crystal & symmetry & theory & D(E) averaged from about 0.4 eV below to about 0.4 eV above E$_{F}$ [states/eV per atom] \\
\hline
SnGe$_{2}$Si$_{4}$C$_{3}$ & Cm & HSE12 & 0.102 \\